DFT results

| formula | symmetry | system | functional | remark | result | experiment |
|---|---|---|---|---|---|---|
| Al7P2N3Sb2 | Cm | - | DFT (r2SCAN) | - | density of states within about 0.4 eV of the Fermi level 0.115 states/eV per atom | - |
| tetragonal bilayer strontium ruthenate | - | +2% biaxial strain parallel to (110) | hybrid DFT (HSE06) | - | density of states within about 0.4 eV of the Fermi level 0.197 states/eV per atom; spin polarisation near the Fermi level -96.07 %; largest spin moment on one atom 1.266 μB | - |
| tetragonal MnCu₂Sn | I4/mmm, no. 139 | - | BLYP | not the ground state | density of states within about 0.4 eV of the Fermi level 0.460 states/eV per atom; largest spin moment on one atom 3.337 μB | MnCu2Sn (Heusler, Fm-3m): ordered moment = 4.1 μB (for Mn) |
| trigonal FePbTeO₆ | P-31c, no. 163 | - | DFT (r2SCAN) | doubtful | density of states within about 0.4 eV of the Fermi level 0.267 states/eV per atom; spin polarisation near the Fermi level 71.32 % | - |
| hexagonal LaCeCu₂Ge₂ | P-6m2, no. 187 | in the LaCeCu₂Si₂ lattice | hybrid DFT (HSE06) | - | density of states within about 0.4 eV of the Fermi level 0.278 states/eV per atom; spin polarisation near the Fermi level 13.27 %; largest spin moment on one atom 0.999 μB | - |
| TaW3S8 | Imm2 | at 3 GPa | rev-vdW-DF2 | - | density of states within about 0.4 eV of the Fermi level 0.254 states/eV per atom | - |
| hexagonal Sc₃As₂Se | P6₃/mmc, no. 194 | +3% strain along [0001], no Poisson relaxation | DFT-PBEsol | - | density of states within about 0.4 eV of the Fermi level 0.334 states/eV per atom; energy relative to the unstrained cell 8.400 meV/atom; uniaxial stress, positive in tension 4.467 GPa | - |
| cubic HfCoPdIn | P-43m, no. 215 | - | BEEF-vdW | doubtful | density of states within about 0.4 eV of the Fermi level 0.620 states/eV per atom; largest spin moment on one atom 1.036 μB | - |
| ZrNbV4 | Cm | - | optPBE-vdW | - | density of states within about 0.4 eV of the Fermi level 1.516 states/eV per atom | - |
| monoclinic V₄Cd₅O₁₂ | C2/c, no. 15 | in the V₄Mn₅O₁₂ lattice | DFT-PBEsol | - | density of states within about 0.4 eV of the Fermi level 0.484 states/eV per atom; spin polarisation near the Fermi level 82.88 %; largest spin moment on one atom 1.164 μB | - |
| orthorhombic SrCa₃Ir₂Ag₂N₂ | Cmmm, no. 65 | - | DFT-PBEsol | - | density of states within about 0.4 eV of the Fermi level 0.379 states/eV per atom; energy relative to the Fmmm order -9.587 meV/atom | - |
| orthorhombic Pd₆AuCu₂Sn₃ | Pmmm, no. 47 | - | hybrid DFT (HSE06) | - | density of states within about 0.4 eV of the Fermi level 0.353 states/eV per atom | - |